ωB97M-V/SMD//B3LYP-D4 with no outer waters gives the aqueous conversion of [Co(C4H5O6)(H2O)4]⁺ (octahedral, quartet, ligand bound by 1 alcohol OH and 1 carboxyl O, protonated at alcohol O, carboxyl O and coordinated alcohol O) to [Co(C4H5O6)(H2O)3]⁺ (octahedral, quartet, ligand bound by 2 alcohol OH and 1 carboxyl O, protonated at carboxyl O and coordinated alcohol O ×2) (balanced by liquid water; ligand, in any protonation state: L-tartrate) (remark: not checked against measurements) a Gibbs energy change under standard-state conditions at 25 °C of 7.0 kJ mol⁻¹.
ωB97M-V/SMD//B3LYP-D4 with 12 explicit outer waters and a learned potential's vibrations gives the aqueous conversion of [MoO2(H2PO4)2(OH)(H2O)]⁻ (octahedral, singlet, ligand bound by 2 phosphoryl O, protonated at phosphoryl O ×4) to [MoO2(HPO4)(H2PO4)(H2O)]⁻ (octahedral, singlet, ligand bound by 3 phosphoryl O, protonated at phosphoryl O ×3) (balanced by liquid water; ligand, in any protonation state: phosphate) (remark: not checked against measurements; unsure by about 10 kJ/mol) a Gibbs energy change under standard-state conditions at 25 °C of 9.0 kJ mol⁻¹.
LC-ωPBE-D3(BJ)/SMD//B3LYP-D4 with no outer waters predicts that the aqueous conversion of [Ta(C7H3NO4)(OH)3(H2O)] (pentagonal bipyramidal, singlet, ligand bound by 2 carboxyl O and 1 ring N) to [Ta(C7H3NO4)(OH)3] (octahedral, singlet, ligand bound by 2 carboxyl O and 1 ring N) (balanced by liquid water; ligand, in any protonation state: dipicolinate) (remark: not checked against measurements) has a Gibbs energy change under standard-state conditions at 25 °C of 19.0 kJ mol⁻¹.
LC-ωPBE-D3(BJ)/SMD//B3LYP-D4 with no outer waters gives the aqueous conversion of C8H5O4⁻ (singlet, protonated at carboxyl O) to C8H5O4⁻ (singlet, closed by a hydrogen bond from an acidic OH to another of its oxygens, protonated at carboxyl O) (ligand, in any protonation state: phthalate) (remark: not checked against measurements) a Gibbs energy change under standard-state conditions at 25 °C of -23.0 kJ mol⁻¹.
PBE0-D3(BJ)/SMD//B3LYP-D4 with no outer waters gives the aqueous conversion of [CeF3(H2O)5]⁺ (dodecahedral, singlet) to [CeF3(H2O)6]⁺ (tricapped trigonal prismatic, singlet) (any H2O consumed or released counted as liquid water) (remark: not checked against measurements) a Gibbs energy change under standard-state conditions at 25 °C of 22.6 kJ mol⁻¹.
PBE0-D3(BJ)/SMD//B3LYP-D4 with no outer waters gives the aqueous conversion of [MoO2(H3SiO4)2(OH)]⁻ (trigonal bipyramidal, singlet, ligand bound by 2 O, protonated at O ×6) to [MoO2(H2SiO4)(H3SiO4)]⁻ (trigonal bipyramidal, singlet, ligand bound by 3 O, protonated at O ×5) (balanced by liquid water; ligand, in any protonation state: silicate) (remark: not checked against measurements) a Gibbs energy change under standard-state conditions at 25 °C of -7.3 kJ mol⁻¹.
r2SCAN-D4/SMD//B3LYP-D4 with no outer waters gives the aqueous conversion of [Zr(C3H4O3)(OH)2(H2O)3] (distorted pentagonal bipyramidal, singlet, ligand bound by 1 alcohol O and 1 carboxyl O) to [Zr(C3H5O3)(OH)3(H2O)] (octahedral, singlet, ligand bound by 1 alcohol OH and 1 carboxyl O, protonated at coordinated alcohol O) (balanced by liquid water; ligand, in any protonation state: L-lactate) (remark: not checked against measurements) a Gibbs energy change under standard-state conditions at 25 °C of -10.4 kJ mol⁻¹.
r2SCAN-D4/SMD//B3LYP-D4 with no outer waters gives the aqueous conversion of [Zn(C6H4NO2)(H2O)4]⁺ (octahedral, singlet, ligand bound by 1 carboxyl O and 1 ring N) to [Zn(C6H4NO2)(H2O)3]⁺ (trigonal bipyramidal, singlet, ligand bound by 1 carboxyl O and 1 ring N) (balanced by liquid water; ligand, in any protonation state: picolinate) (remark: not checked against measurements) a Gibbs energy change under standard-state conditions at 25 °C of 5.7 kJ mol⁻¹.